rev-vdW-DF2 predicts that Mo₂S₆Se₂TaV (Pm) has a formation energy of -0.99 eV/atom. HSE predicts that an Al₃As₅B₂(100) slab (Imm2) (7.4-Å-thick slab) has an electron affinity of 4.54 eV. HSE gives neutral nitrogen in an interstitial position in In₂MgRh (Cmcm) (cell size N_atoms = 24) a density of states within about 0.4 eV of the Fermi level of 0.295 states/eV per atom. DFT-LDA predicts that a HfPdSi₂(010) slab (Pmc2₁) (20.9-Å-thick slab) has a work function of 3.16 eV. HSE predicts that an arsenic-for-silicon substitution (site 1 of 5) in Co₂NiSi₅V (P3m1) (1/20 substitution) has a density of states within about 0.4 eV of the Fermi level of 0.145 states/eV per atom. GGA-PBEsol gives Nb₅S₂ (I4/mmm) a lowest optical phonon at the zone centre (negative if imaginary) of 59.83 cm⁻¹. r²SCAN gives a B2 AsU(110) slab (9.8-Å-thick slab) a density of states within about 0.2 eV of the Fermi level of 0.772 states/eV per atom, a spin polarisation near the Fermi level of 75.06 % and a largest spin moment on one atom of 2.805 μB. r²SCAN predicts that a hafnium-for-niobium substitution (12-fold site) in Nb₅Se₄ (I4/m) (1/15 substitution) has a density of states within about 0.4 eV of the Fermi level of 0.526 states/eV per atom. optB86b-vdW predicts that Hf₃Pd₄Si₄W (Pm) (remark: doubtful: it includes the strain energy of another functional's geometry) has an energy of mixing from WPdSi and HfPdSi in the Pnma structure of 3.169 meV/atom. LDA+U predicts that F₃InMn (C2/m) (remark: not the ground state) has a net magnetic moment of 1.00 μB/atom. r²SCAN gives a neutral ruthenium antisite on the tungsten site in RuTi₂W (P4/mmm) (cell size N_atoms = 32) a density of states within about 0.4 eV of the Fermi level of 0.721 states/eV per atom. MACE-MPA-0 (machine-learned potential) gives a CoNiZnZr(110) slab (F4̄3m) (4.2-Å-thick slab) a surface energy of 1.47 J/m2. HSE gives S substituting for P (9-fold site) in MgCo6P4 (P-6m2) (1 in 12) (remark: doubtful: it includes the strain energy of another functional's geometry) a substitution energy of 1.60 eV. MACE-MPA-0 (machine-learned potential) predicts that GeHfMo (Pnma) has a formation energy of -0.56 eV/atom. MS0 predicts that Fr3KBr4 (Cmmm) has a calculated band gap of 4.53 eV. PET-OMat-S (machine-learned potential) predicts that FeMn₄Ni₅ (P4/mmm) has a volume of 12.1 Å³/atom. BLYP predicts that a thin film exposing the (112̄0) face of SeTi (ca. 8 Å thick, outermost selenium exchanged for tellurium) has a work function of 3.80 eV. HSE06+D3(BJ) gives a sulfur-for-selenium substitution in Bi₃SbSeTe₅ (R3m) (1/4 substitution) a substitution energy of -0.01 eV. PET-OMat-S (machine-learned potential) predicts that AlY₄Zn (P4/mmm) has a lowest optical phonon at the zone centre (negative if imaginary) of 67.87 cm⁻¹. r²SCAN+rVV10 gives a molybdenum-for-iron substitution (next to 4 Fe and 8 Ni) in Fe₃Ni₅ (Cmmm) (1/12 substitution) (remark: doubtful) a density of states within about 0.4 eV of the Fermi level of 0.679 states/eV per atom, a spin polarisation near the Fermi level of -49.83 %, a net spin moment of the cell of 44.95 μB and a largest spin moment on one atom of 3.107 μB. HSE predicts that a neutral Sn interstitial in Pb4Sn2S3Te3 (P3m1) (48-atom cell, from the pure elements) (remark: doubtful: it includes the strain energy of another functional's geometry) has a formation energy of 2.31 eV. r²SCAN gives AsSc₄Te₃ (Cmmm) a density of states within about 0.4 eV of the Fermi level of 0.579 states/eV per atom. r²SCAN gives a chlorine-for-oxygen substitution (6-fold site) in Ba₂Lu₂O₅ (P4/mmm) (1/20 substitution) (remark: doubtful) a net spin moment of the cell of 0.111 μB and a largest spin moment on one atom of 0.005 μB. PET-OMat-S (machine-learned potential) gives a neutral native tin interstitial in Hf₅Sn₃ (P6₃/mcm) (supercell of 32 atoms, under hafnium-rich conditions) a formation energy of 0.85 eV.